Computed values

We ran r²SCAN on CoIn$_{8}$(PF$_{6}$)$_{7}$F$_{6}$ (P-1) and found that its ρ is 3.69 g/cm³ and its cohesive energy is 3.96 eV per atom.

We ran r²SCAN on a B2 TiCo(111) slab (Pm-3m) and found that its γ$_{surf}$ is 2.71 J m⁻².

When Pt$_{11}$TiS$_{24}$ (R-3) is calculated with rev-vdW-DF2, the net magnetization is 0.00 μ_B/atom.

We ran RPBE on CaNi$_{3}$Ga$_{2}$ (P6/mmm) (remark: −1.86 eV and −2.81 eV on other faces) and found that its ΔE_S (RPBE) is -1.82 eV.

We ran r²SCAN on AuTi$_{5}$N$_{4}$ (P6$_{3}$/mmc) and found that its shear modulus G is 116 GPa and its modulus of elasticity in tension is 300 GPa.

When Y$_{3}$InN (Cmcm) is calculated with r²SCAN, the K$_{0}$ is 81 GPa.

When SrLa$_{4}$ON$_{4}$ (I4/m) is calculated with HSE06, the calculated lowest direct bandgap is 1.38 eV and the calculated band gap including spin-orbit coupling is 1.31 eV.

We ran r²SCAN on dipotassium pentafluoroaluminate (K$_{2}$AlF$_{5}$) (P4/mmm) and found that its net magnetization is 0.00 μ_B/atom.

When CrMo31O48 (R3) is calculated with r2SCAN+U, the net magnetization is 0.00 μ_B/atom.

We ran r²SCAN on FeGa$_{2}$Al$_{6}$ (P4/nbm) and found that its K$_{0}$ is 84 GPa.

When MnCo3Ga2 (Cmmm) is calculated with r²SCAN, the ρ is 8.73 g/cm³, the energy relative to the most stable decomposition products is 14 meV/atom, the cohesive energy is 4.05 eV per atom and the D(E$_{F}$) is 0.44 per eV per atom.

We ran HSE06+D3 on PbFCl-type zirconium oxide sulfide and found that its calculated electronic band gap is 1.47 eV.

We ran r2SCANh on hexagonal antiperovskite Ba$_{3}$BiN and found that its formation energy per atom is -1.06 eV per atom.

When Hf2Ga2Al (Fdd2) is calculated with r2SCAN, with faces that a learned potential relaxed and DFT didn't, the nanoparticle formation energy ΔE$_{f}$ at a size of 5 nm, using slab models relaxed only with a machine-learned interatomic potential is -0.300 eV per atom.

We ran HSE06 on ErBiCl$_{6}$ (Amm2) (remark: 4f levels left out) and found that its calculated electronic band gap is 4.08 eV.

When MnMo7Br16Cl8 (Cm) is calculated with r2SCAN+U+rVV10 (remark: the magnetic order is undecided), the largest atom-resolved magnetic moment is 3.99 μB, the magnetization is 0.01 T and the E(lowest non-FM order) − E(FM) is -98 meV per magnetic atom.

When Tl4Zn3F10 (I4/mmm) is calculated with HSE06, the calculated electronic band gap is 4.78 eV.

We ran r²SCAN on CaPtCd$_{2}$ (Cmcm) and found that its K$_{0}$ is 69 GPa.

When Zr$_{2}$Co$_{2}$Pb (Cmmm) is calculated with r²SCAN, the largest atom-resolved magnetic moment is 1.25 μB, the magnetization is 0.00 T, the magnitude of the spin polarisation of the Fermi-level density of states is 0.00 % and the E(lowest non-FM order) − E(FM) is -13 meV per magnetic atom.

When VAg$_{20}$Au$_{15}$ (Pmm2) is calculated with r²SCAN, the formation energy per atom is -0.04 eV per atom.

We ran r²SCAN on TiFePt2 (P4/mmm) and found that its net magnetization is 0.49 μ_B/atom.

We ran r2SCAN+rVV10 on a Ba$_{2}$CdAs$_{2}$(021) slab (Cmc2$_{1}$) (remark: may be polar) and found that its γ$_{surf}$ is 0.74 J m⁻².

When Tm$_{2}$Cu$_{2}$Pb (P4/mbm) is calculated with r²SCAN, the atomic volume is 20.5 Å3/atom.

We ran r²SCAN on a Ti$_{2}$Zn$_{2}$Al(100) slab (P4/m) and found that its γ$_{surf}$ is 1.81 J m⁻².

When a Ba$_{3}$Rh$_{4}$Zn$_{4}$(110) slab (I-43m) is calculated with r²SCAN, the workfunction is 2.42 eV.

We ran r2SCAN+rVV10 on a neutral Pb vacancy in Tl2PbHfSe4 (C2/c) and found that its net moment change per monovacancy (ΔM$_{vac}$) is 0.00 μB.

We ran RPBE on a TiTa$_{3}$(110) slab (Fm-3m) and found that its ΔE_H (RPBE) is -0.90 eV, its ΔE_N (RPBE) is -2.76 eV and its difference in energy of adsorption (H minus N) at the GGA-RPBE level is 1.86 eV.

When CaNi$_{5}$ (P6/mmm) is calculated with r²SCAN, the largest atom-resolved magnetic moment is 0.63 μB, the magnetization is 0.38 T, the magnitude of the spin polarisation of the Fermi-level density of states is 69 % and the E(lowest non-FM order) − E(FM) is 30 meV per magnetic atom.

We ran the study of adsorption in HSE06+D4 (starting from r2SCAN+rVV10's structures) on an AgSbTe(100) slab (C2/m) and found that its ΔE_H* (HSE06+D4) is 0.71 eV, its ΔE_Cl* (HSE06+D4) is 0.02 eV and its HSE06+D4 adsorption energy difference (H minus Cl) is 0.69 eV.

We ran r²SCAN on a rhombohedral Y$_{2}$Co$_{17}$(01-12) slab and found that its γ$_{surf}$ is 2.22 J m⁻².

We ran r2SCAN+U on jimboite (manganese orthoborate) and found that its shear modulus G is 54 GPa and its modulus of elasticity in tension is 142 GPa.

When GeSi2O6 (C2/c) is calculated with r2SCAN, with faces that a learned potential relaxed and DFT didn't, the nanoparticle formation energy ΔE$_{f}$ at a size of 5 nm, using slab models relaxed only with a machine-learned interatomic potential is -2.459 eV per atom.